DFT results

BaAgZn$_{2}$ (11$\bar{2}$0) surface (R$\bar{3}$m), 4.5 Å thick film
functional: DFT-PBEsol
work function: 3.11 eV

Ba$_{2}$Se$_{3}$ (010) surface (Cmc2$_{1}$), 13.2 Å thick film
functional: DFT-r2SCAN
calculated band gap: 1.73 eV

ordered CdSe$_{0.875}$Te$_{0.125}$ (Pm)
functional: DFT-r2SCAN
lattice constant a: 7.142 Å
lattice constant b: 8.752 Å
lattice constant c: 7.577 Å

TaRu$_{2}$ (Fd$\bar{3}$m)
functional: DFT-r2SCAN
remark: doubtful: it includes the strain energy of another functional's geometry
formation energy: -0.06 eV per atom

Sc2HfGe2 (P4/mbm), (100) surface, 7.1 Å film
functional: r2SCAN+SOC
work function: 3.63 eV

ordered Mg$_{0.125}$Cd$_{0.75}$Hg$_{0.125}$Te (Pm)
functional: SG4
calculated widest gap near the Fermi level: 0.507 eV
calculated gap between filled and empty levels: 0.507 eV

Ru$_{4}$Al$_{3}$B$_{2}$ (P4/mmm), neutral Al-site vacancy (next to 4 Al, 2 B and 8 Ru), cell size N$_{atoms}$ = 36
functional: N12
density of states within about 0.4 eV of the Fermi level: 0.419 states/eV per atom

TaRu5 (P-62m), (10-10) surface, 4.1 Å film
functional: MACE-MPA-0 (machine-learned potential)
surface energy: 2.70 J/m²